DFT results

According to r2SCAN+rVV10, a coherent, periodic multilayer of rock-salt-type MgO and BeO with layers parallel to (001) (stress-free P21 phase, 5 cation planes alternating with 1, pseudocubic frame with a ≤ b) (remark: this method missed its lab check; functionals give different space groups) has a wavenumber of the soft transverse optical phonon polarised along a of 408 cm-1, a soft phonon frequency for polarization along b of 405 cm-1, a soft-mode frequency along the c axis of 223 cm-1, a ratio of the soft-mode dielectric strength to the ionic permittivity along a of 0.53, a b-axis soft-mode contribution normalized to the b-axis ionic dielectric constant of 0.10 and a proportion of the ionic dielectric response along c arising from the soft phonon of 0.10. At the r2SCAN+rVV10 level, a SrTiO₃/CaZrO₃ superlattice (perovskite structure, (111) orientation) (2 and 2 cation planes in turn, stress-free, space group R3, pseudocubic axes a ≤ b ≤ c) (remark: this method missed its lab check; the cell is polar, so this may be a frozen ferroelectric's response; omits the quantum motion that keeps real SrTiO3 non-polar) shows a wavenumber of the soft transverse optical phonon polarised along a of 215 cm-1, a soft phonon frequency for polarization along b of 192 cm-1, a soft-mode frequency along the c axis of 214 cm-1, a ratio of the soft-mode dielectric strength to the ionic permittivity along a of 0.10, a b-axis soft-mode contribution normalized to the b-axis ionic dielectric constant of 0.13 and a proportion of the ionic dielectric response along c arising from the soft phonon of 0.18. According to LDA, the 12-formula-unit anatase TiO₂ cell containing 2 Al_Ti and 1 oxygen vacancy (V_O) (stress-free P1 structure, one SQS configuration, indexed on the ideal anatase cell with a ≤ b) (remark: the same calculation in r2SCAN+rVV10 missed its lab check) has a wavenumber of the soft transverse optical phonon polarised along a of 285 cm-1, a soft phonon frequency for polarization along b of 118 cm-1, a soft-mode frequency along the c axis of 356 cm-1, a ratio of the soft-mode dielectric strength to the ionic permittivity along a of 0.10, a b-axis soft-mode contribution normalized to the b-axis ionic dielectric constant of 0.17 and a proportion of the ionic dielectric response along c arising from the soft phonon of 0.12. At the LDA level, the perovskite polymorph of BaTiO₃ (orthorhombic Amm2 film, (001) epitaxy, isotropic in-plane strain +3%, pseudocubic b ≥ a) (remark: the same calculation in r2SCAN+rVV10 missed its lab check; the cell is polar, so this may be a frozen ferroelectric's response; r2SCAN+rVV10 missed a lab check of how strain shifts anatase's soft mode) shows a wavenumber of the soft transverse optical phonon polarised along a of 152 cm-1, a soft phonon frequency for polarization along b of 152 cm-1, a soft-mode frequency along the c axis of 166 cm-1, a ratio of the soft-mode dielectric strength to the ionic permittivity along a of 0.26, a b-axis soft-mode contribution normalized to the b-axis ionic dielectric constant of 0.25 and a proportion of the ionic dielectric response along c arising from the soft phonon of 0.13. According to PBEsol, rutile TiO2 with 1 Mg for Ti and 1 O vacancy in 12 formula units (lowest arrangement found, stress-free, space group Pm, the ideal rutile cell's axes a ≤ b) (remark: the same calculation in r2SCAN+rVV10 missed its lab check; the cell is polar, so this may be a frozen ferroelectric's response; undoped rutile TiO2 comes out much too soft) has a wavenumber of the soft transverse optical phonon polarised along a of 86 cm-1, a soft phonon frequency for polarization along b of 86 cm-1, a soft-mode frequency along the c axis of 36 cm-1, a ratio of the soft-mode dielectric strength to the ionic permittivity along a of 0.10, a b-axis soft-mode contribution normalized to the b-axis ionic dielectric constant of 0.10 and a proportion of the ionic dielectric response along c arising from the soft phonon of 0.41. At the r2SCAN+rVV10 level, rutile-structured TiO₂ ((101) film strained 50% of the way to the lattice of IrO2, space group P21/c, the ideal rutile cell's axes) (remark: this method missed its lab check; r2SCAN+rVV10 missed a lab check of how strain shifts anatase's soft mode; undoped rutile TiO2 comes out much too soft) shows a wavenumber of the soft transverse optical phonon polarised along a of 111 cm-1, a soft phonon frequency for polarization along b of 126 cm-1, a soft-mode frequency along the c axis of 111 cm-1, a ratio of the soft-mode dielectric strength to the ionic permittivity along a of 0.68, a b-axis soft-mode contribution normalized to the b-axis ionic dielectric constant of 0.97 and a proportion of the ionic dielectric response along c arising from the soft phonon of 0.37. According to PBEsol, rutile-phase TiO₂ with 1 substitutional Hf on the Ti sublattice per 8-formula-unit supercell (fully strained epitaxial (110) film on MoO₂, monoclinic Cm phase, ideal rutile axes, a ≤ b) (remark: the same calculation in r2SCAN+rVV10 missed its lab check; for one orientation of the dopants; the cell is polar, so this may be a frozen ferroelectric's response; r2SCAN+rVV10 missed a lab check of how strain shifts anatase's soft mode; undoped rutile TiO2 comes out much too soft) has a wavenumber of the soft transverse optical phonon polarised along a of 163 cm-1, a soft phonon frequency for polarization along b of 163 cm-1, a soft-mode frequency along the c axis of 127 cm-1, a ratio of the soft-mode dielectric strength to the ionic permittivity along a of 0.61, a b-axis soft-mode contribution normalized to the b-axis ionic dielectric constant of 0.61 and a proportion of the ionic dielectric response along c arising from the soft phonon of 0.13. According to PBEsol, perovskite SrTiO₃ with 1 N and 1 F both substituting for O per 8 formula units (lowest-energy configuration found, zero stress, space group P1, pseudocubic axes with a ≤ b ≤ c) (remark: the same calculation in r2SCAN+rVV10 missed its lab check; functionals disagree on how polar it is; the cell is polar, so this may be a frozen ferroelectric's response; its symmetry isn't settled; omits the quantum motion that keeps real SrTiO3 non-polar) has a wavenumber of the soft transverse optical phonon polarised along a of 20 cm-1, a soft phonon frequency for polarization along b of 91 cm-1, a soft-mode frequency along the c axis of 35 cm-1, a ratio of the soft-mode dielectric strength to the ionic permittivity along a of 0.52, a b-axis soft-mode contribution normalized to the b-axis ionic dielectric constant of 0.49 and a proportion of the ionic dielectric response along c arising from the soft phonon of 0.17. According to r2SCAN+rVV10, rutile-phase TiO₂ with 1 substitutional Zr on the Ti sublattice per 8-formula-unit supercell ((110) film at +2% biaxial strain, space group Cm, the ideal rutile cell's axes a ≤ b) (remark: this method missed its lab check; functionals disagree on how polar it is; for one orientation of the dopants; the cell is polar, so this may be a frozen ferroelectric's response; its symmetry isn't settled; r2SCAN+rVV10 missed a lab check of how strain shifts anatase's soft mode; undoped rutile TiO2 comes out much too soft) has a wavenumber of the soft transverse optical phonon polarised along a of 14 cm-1, a soft phonon frequency for polarization along b of 14 cm-1, a soft-mode frequency along the c axis of 14 cm-1, a ratio of the soft-mode dielectric strength to the ionic permittivity along a of 0.33, a b-axis soft-mode contribution normalized to the b-axis ionic dielectric constant of 0.33 and a proportion of the ionic dielectric response along c arising from the soft phonon of 0.75. At the LDA level, perovskite SrTiO₃ with 1 Zn and 2 Ta both substituting for Ti per 8 formula units (lowest-energy configuration found, zero stress, space group P1, pseudocubic axes with a ≤ b ≤ c) (remark: the same calculation in r2SCAN+rVV10 missed its lab check; the cell is polar, so this may be a frozen ferroelectric's response; its symmetry isn't settled; omits the quantum motion that keeps real SrTiO3 non-polar) shows a wavenumber of the soft transverse optical phonon polarised along a of 105 cm-1, a soft phonon frequency for polarization along b of 106 cm-1, a soft-mode frequency along the c axis of 133 cm-1, a ratio of the soft-mode dielectric strength to the ionic permittivity along a of 0.32, a b-axis soft-mode contribution normalized to the b-axis ionic dielectric constant of 0.26 and a proportion of the ionic dielectric response along c arising from the soft phonon of 0.23. At the r2SCAN+rVV10 level, the 8-formula-unit perovskite SrHfO₃ cell containing 2 Y in place of Sr and 1 vacant Sr site (most stable of the arrangements considered, mechanically free, symmetry Pm, pseudocubic a, b, c from shortest to longest) (remark: this method missed its lab check) shows a wavenumber of the soft transverse optical phonon polarised along a of 87 cm-1, a soft phonon frequency for polarization along b of 206 cm-1, a soft-mode frequency along the c axis of 224 cm-1, a ratio of the soft-mode dielectric strength to the ionic permittivity along a of 0.24, a b-axis soft-mode contribution normalized to the b-axis ionic dielectric constant of 0.24 and a proportion of the ionic dielectric response along c arising from the soft phonon of 0.13. According to r2SCAN+rVV10, the anatase modification of TiO₂ ((100) film at +2% biaxial strain, space group Imma, the ideal anatase cell's axes) (remark: this method missed its lab check; r2SCAN+rVV10 missed a lab check of how strain shifts anatase's soft mode) has a wavenumber of the soft transverse optical phonon polarised along a of 273 cm-1, a soft phonon frequency for polarization along b of 187 cm-1, a soft-mode frequency along the c axis of 325 cm-1, a ratio of the soft-mode dielectric strength to the ionic permittivity along a of 0.75, a b-axis soft-mode contribution normalized to the b-axis ionic dielectric constant of 0.93 and a proportion of the ionic dielectric response along c arising from the soft phonon of 0.99. At the LDA level, the perovskite polymorph of SrTiO₃ ((110) film clamped to the lattice of SrIrO3, space group Cc, pseudocubic axes a ≤ b) (remark: the same calculation in r2SCAN+rVV10 missed its lab check; the cell is polar, so this may be a frozen ferroelectric's response; r2SCAN+rVV10 missed a lab check of how strain shifts anatase's soft mode; omits the quantum motion that keeps real SrTiO3 non-polar) shows a wavenumber of the soft transverse optical phonon polarised along a of 54 cm-1, a soft phonon frequency for polarization along b of 54 cm-1, a soft-mode frequency along the c axis of 29 cm-1, a ratio of the soft-mode dielectric strength to the ionic permittivity along a of 0.53, a b-axis soft-mode contribution normalized to the b-axis ionic dielectric constant of 0.51 and a proportion of the ionic dielectric response along c arising from the soft phonon of 0.47. At the LDA level, the perovskite polymorph of BaTiO₃ ((001) epi film fully strained to SrRuO₃, SG P4mm, pc axes a ≤ b) (remark: the same calculation in r2SCAN+rVV10 missed its lab check; the cell is polar, so this may be a frozen ferroelectric's response; r2SCAN+rVV10 missed a lab check of how strain shifts anatase's soft mode) shows a wavenumber of the soft transverse optical phonon polarised along a of 158 cm-1, a soft phonon frequency for polarization along b of 158 cm-1, a soft-mode frequency along the c axis of 177 cm-1, a ratio of the soft-mode dielectric strength to the ionic permittivity along a of 0.97, a b-axis soft-mode contribution normalized to the b-axis ionic dielectric constant of 0.97 and a proportion of the ionic dielectric response along c arising from the soft phonon of 0.36. At the LDA level, rutile TiO2 with 2 Ga for Ti and 2 interstitial Li in 8 formula units (lowest arrangement found, stress-free, space group C2, the ideal rutile cell's axes a ≤ b) (remark: the same calculation in r2SCAN+rVV10 missed its lab check; functionals give different forms of the rutile cell; undoped rutile TiO2 comes out much too soft) shows a wavenumber of the soft transverse optical phonon polarised along a of 200 cm-1, a soft phonon frequency for polarization along b of 156 cm-1, a soft-mode frequency along the c axis of 123 cm-1, a ratio of the soft-mode dielectric strength to the ionic permittivity along a of 0.41, a b-axis soft-mode contribution normalized to the b-axis ionic dielectric constant of 0.11 and a proportion of the ionic dielectric response along c arising from the soft phonon of 0.19. At the LDA level, rock-salt MgO with 6 Be for Mg in 16 formula units (lowest arrangement found, stress-free, space group P1, pseudocubic axes a ≤ b ≤ c) (remark: the same calculation in r2SCAN+rVV10 missed its lab check; the rock-salt cell is probably only metastable; the rock-salt cell is far from its ideal form) shows a wavenumber of the soft transverse optical phonon polarised along a of 443 cm-1, a soft phonon frequency for polarization along b of 638 cm-1, a soft-mode frequency along the c axis of 177 cm-1, a ratio of the soft-mode dielectric strength to the ionic permittivity along a of 0.05, a b-axis soft-mode contribution normalized to the b-axis ionic dielectric constant of 0.10 and a proportion of the ionic dielectric response along c arising from the soft phonon of 0.18. At the r2SCAN+rVV10 level, TiO₂ in the rutile structure with Mg on 1 of the Ti sites and F on 2 of the O sites in 8 formula units (most stable configuration found, fully relaxed, C2/m symmetry, ideal rutile axes, a ≤ b) (remark: this method missed its lab check; undoped rutile TiO2 comes out much too soft) shows a wavenumber of the soft transverse optical phonon polarised along a of 73 cm-1, a soft phonon frequency for polarization along b of 73 cm-1, a soft-mode frequency along the c axis of 95 cm-1, a ratio of the soft-mode dielectric strength to the ionic permittivity along a of 0.61, a b-axis soft-mode contribution normalized to the b-axis ionic dielectric constant of 0.61 and a proportion of the ionic dielectric response along c arising from the soft phonon of 0.11. At the PBEsol level, anatase TiO2 with 1 Sn for Ti in 16 formula units (stress-free, space group P-4m2, the ideal anatase cell's axes a ≤ b) (remark: the same calculation in r2SCAN+rVV10 missed its lab check) shows a wavenumber of the soft transverse optical phonon polarised along a of 231 cm-1, a soft phonon frequency for polarization along b of 231 cm-1, a soft-mode frequency along the c axis of 314 cm-1, a ratio of the soft-mode dielectric strength to the ionic permittivity along a of 0.59, a b-axis soft-mode contribution normalized to the b-axis ionic dielectric constant of 0.59 and a proportion of the ionic dielectric response along c arising from the soft phonon of 0.68. According to LDA, rutile TiO2 with 1 Ca for Ti and 2 F for O in 8 formula units (lowest arrangement found, stress-free, space group P1, the ideal rutile cell's axes a ≤ b) (remark: the same calculation in r2SCAN+rVV10 missed its lab check; the cell is polar, so this may be a frozen ferroelectric's response; undoped rutile TiO2 comes out much too soft) has a wavenumber of the soft transverse optical phonon polarised along a of 96 cm-1, a soft phonon frequency for polarization along b of 96 cm-1, a soft-mode frequency along the c axis of 136 cm-1, a ratio of the soft-mode dielectric strength to the ionic permittivity along a of 0.12, a b-axis soft-mode contribution normalized to the b-axis ionic dielectric constant of 0.13 and a proportion of the ionic dielectric response along c arising from the soft phonon of 0.11. According to r2SCAN+rVV10, a perovskite cell of 4 SrTiO₃ units with 1 of its titanium atoms replaced by zirconium ((111) film, -2% epitaxial strain, P1 phase, pseudocubic setting a ≤ b ≤ c) (remark: this method missed its lab check; for one orientation of the dopants; the cell is polar, so this may be a frozen ferroelectric's response; r2SCAN+rVV10 missed a lab check of how strain shifts anatase's soft mode; omits the quantum motion that keeps real SrTiO3 non-polar) has a wavenumber of the soft transverse optical phonon polarised along a of 64 cm-1, a soft phonon frequency for polarization along b of 64 cm-1, a soft-mode frequency along the c axis of 217 cm-1, a ratio of the soft-mode dielectric strength to the ionic permittivity along a of 0.47, a b-axis soft-mode contribution normalized to the b-axis ionic dielectric constant of 0.67 and a proportion of the ionic dielectric response along c arising from the soft phonon of 0.37. At the PBEsol level, RP-phase Sr₅Ti₄O₁₃ (stress-free, space group Ccc2, the ideal Ruddlesden-Popper cell's axes a ≤ b) (remark: the same calculation in r2SCAN+rVV10 missed its lab check; functionals disagree on whether it's polar; the soft mode is very sensitive to the pseudopotentials; the cell is polar, so this may be a frozen ferroelectric's response) shows a wavenumber of the soft transverse optical phonon polarised along a of 27 cm-1, a soft phonon frequency for polarization along b of 27 cm-1, a soft-mode frequency along the c axis of 169 cm-1, a ratio of the soft-mode dielectric strength to the ionic permittivity along a of 0.68, a b-axis soft-mode contribution normalized to the b-axis ionic dielectric constant of 0.68 and a proportion of the ionic dielectric response along c arising from the soft phonon of 0.20. According to r2SCAN+rVV10, rutile TiO₂ with 2 Ti replaced by Al and 1 oxygen vacancy in a supercell of 8 formula units (lowest-energy arrangement considered, (101) film with in-plane lattice parameters fixed to those of IrO₂, SG P1, axes as in ideal rutile) (remark: this method missed its lab check; r2SCAN+rVV10 missed a lab check of how strain shifts anatase's soft mode; undoped rutile TiO2 comes out much too soft) has a wavenumber of the soft transverse optical phonon polarised along a of 275 cm-1, a soft phonon frequency for polarization along b of 275 cm-1, a soft-mode frequency along the c axis of 130 cm-1, a ratio of the soft-mode dielectric strength to the ionic permittivity along a of 0.15, a b-axis soft-mode contribution normalized to the b-axis ionic dielectric constant of 0.15 and a proportion of the ionic dielectric response along c arising from the soft phonon of 0.26. According to LDA, the perovskite polymorph of SrHfO₃ (space group Pnma, zero stress, pseudocubic axes with a ≤ b ≤ c) (remark: the same calculation in r2SCAN+rVV10 missed its lab check) has a wavenumber of the soft transverse optical phonon polarised along a of 129 cm-1, a soft phonon frequency for polarization along b of 190 cm-1, a soft-mode frequency along the c axis of 190 cm-1, a ratio of the soft-mode dielectric strength to the ionic permittivity along a of 0.24, a b-axis soft-mode contribution normalized to the b-axis ionic dielectric constant of 0.20 and a proportion of the ionic dielectric response along c arising from the soft phonon of 0.20. At the LDA level, the perovskite polymorph of BiAlO₃ (fully relaxed, R3c, pseudocubic setting, a ≤ b ≤ c) (remark: the same calculation in r2SCAN+rVV10 missed its lab check; the cell is polar, so this may be a frozen ferroelectric's response) shows a wavenumber of the soft transverse optical phonon polarised along a of 86 cm-1, a soft phonon frequency for polarization along b of 86 cm-1, a soft-mode frequency along the c axis of 86 cm-1, a ratio of the soft-mode dielectric strength to the ionic permittivity along a of 0.27, a b-axis soft-mode contribution normalized to the b-axis ionic dielectric constant of 0.21 and a proportion of the ionic dielectric response along c arising from the soft phonon of 0.21.